Simulation summary

compound	space group	case	functional	misfit strain for the best simple lattice match to Cu(111) [%]	misfit strain for the best symmetry-preserving match to Cu(111) [%]	ε_misfit for the best simple lattice match to Cu(111) without symmetry breaking [%]	smallest commensurate supercell area on Cu(111) with at most 2% strain [Å²]
MoAlGe	P3212	substrate: Cu(111)	r2SCAN	5.0	5.0	5.0	138